Compound & Space group & Case & experimental value & Method & Remark & Result \\
\hline
Hf3GeO8 & Pmmm & - & - & HSE06+BSE & - & n at 589 nm including e–h interaction 2.122 \\
K2OsO2Br3Cl & Fmm2 & - & - & DFT (LDA) & - & Γ-point frequency of the computational cell's topmost phonon branch 941.9 cm⁻¹ \\
nickel selenide & #225 & - & NiSe (phase not stated): formation enthalpy -74.893 kJ/mol, or -0.38811 eV/atom & SCAN+rVV10 & - & formation energy per atom -0.2 eV atom⁻¹ \\
LiNbO3-type zinc metatitanate & #161 & +3% biaxial strain in the (0001) plane, other dimensions held & - & MACE-MPA-0 (machine-learned potential) & - & E$_{strained}$ − E$_{unstrained}$ 25.21 meV/atom; mean in-plane normal stress in the tension-positive convention 11.81 GPa \\
Hf$_2$Ta$_2$CN$_3$ & #65 & - & - & DFT-PBEsol & - & volume per atom 11 Å^3/atom \\
monocalcium aluminate & #11 & -1.6% biaxial strain in the (001) plane & - & DFT-HSE06 & - & softest optical mode frequency at q = 0 (negative if unstable) 164.7 cm⁻¹ \\
BaAu$_2$Al$_3$ & #191 & - & - & DFT-PBEsol & - & ab-plane ρ × λ 14.20 10⁻¹⁶ Ω m²; bulk resistivity × MFP, c direction 12.27 10⁻¹⁶ Ω m²; ν (Hill average) 0.287; v$_L$ (polycrystal) 4.119 km s⁻¹; aggregate shear-wave velocity V$_S$ 2.251 km s⁻¹; Debye temperature from elastic constants 272.1 K \\
Hf$_2$RuN$_3$ & #71 & on the lattice of Hf2NbN3 & - & r2SCAN+SOC & - & D(E) averaged from about 0.2 eV below to about 0.2 eV above E$_F$ 0.236 states/eV per atom \\
In$_2$SbTe & #123 & - & - & PET-OMAD-S (machine-learned potential) & - & single-crystal elastic constant C44 16.05 GPa; ν (Hill average) 0.309; v$_L$ (polycrystal) 3.312 km s⁻¹; aggregate shear-wave velocity V$_S$ 1.742 km s⁻¹; Debye temperature from elastic constants 190.7 K \\
Ti$_3$Ir$_2$Pt & #123 & -1.2% biaxial strain in the (001) plane & - & mBEEF & - & volume per atom 14 Å^3/atom \\
La$_3$CoSn & #221 & +1.6% biaxial strain in the (111) plane, other dimensions held & - & DFT-r2SCAN & - & calculated band gap E$_g$ 0.0 eV \\
ordered AcLuTe$_{2.5}$S$_{0.5}$ & #8 & -1.6% biaxial strain in the (010) plane & - & DFT-r2SCAN & - & softest optical mode frequency at q = 0 (negative if unstable) 37.63 cm⁻¹ \\
Cs$_2$GeF$_4$Br$_2$ & #139 & - & - & DFT-r2SCAN & - & Γ-point frequency of the computational cell's topmost phonon branch 584.5 cm⁻¹ \\
ordered KBaAs$_{0.75}$P$_{0.25}$ & #215 & - & - & PBEsol+D3(BJ) & - & hole conductivity effective mass (directional harmonic mean) 1.187 m_0 \\
ordered MgSe$_{0.75}$Te$_{0.25}$ & #8 & +0.5% uniaxial strain along [010] & - & DFT-r2SCAN & - & static dielectric constant 7 \\
MgB$_2$SiO$_6$ & #148 & - & - & r2SCAN50 & - & calculated direct gap E$_g$,dir 11.89 eV \\
Ba2ZrSnO6 & Fm-3m & - & - & PET-OMAD-S (machine-learned potential) & without LO-TO splitting & top zone-centre optical mode 753 cm⁻¹ \\
TaTiFe$_4$ & #216 & on the lattice of HfTiFe4 & - & DFT-PBEsol & - & calculated band gap E$_g$ 0.0 eV \\
SrGeNb$_2$O$_8$ & #12 & -3% biaxial strain in the (001) plane & - & DFT-HSE06 & - & maximum first-shell bond length around germanium 1.895 Å; relative change in the (001) interplanar spacing 2.208 % \\
LiNbO3-type zinc metagermanate & #161 & - & - & PET-OMAD-S+D3(BJ) (machine-learned potential) & - & average κ$_L$ at 300 K 10.07 W/m·K; lattice thermal conductivity perpendicular to the c axis at 300 K 9.865 W/m·K; lattice thermal conductivity κ$_L$ along c at 300 K 10.47 W/m·K; average κ$_L$ at 300 K (isotopically pure) 10.26 W/m·K \\
B1 zinc oxide & - & -1% uniaxial strain along [001] & unstrained ZnO (wurtzite, P63mc): refractive index 2.008 (one of two listed values) & HSE06+BSE & - & n at 589 nm including e–h interaction 2.239 \\
chalcopyrite zinc silicon phosphide & - & - & electronic permittivity 9.26 (in the basal plane, 300 K, infrared reflectivity), refractive index 3.06 (at 900 nm, in the basal plane, 300 K) & DFT-PBEsol & doubtful & average ε$_∞$ 10.83; direction-averaged n(0) 3.291 \\
TiMoS$_2$Te$_2$ & #187 & - & - & SCAN & doubtful: it includes the strain energy of another functional's geometry & formation energy per atom -0.8 eV atom⁻¹ \\
La$_2$Ag$_3$AuSi$_4$ & #21 & at 4.5 GPa & - & DFT-r2SCAN & without LO-TO splitting & top zone-centre optical mode 454 cm⁻¹ \\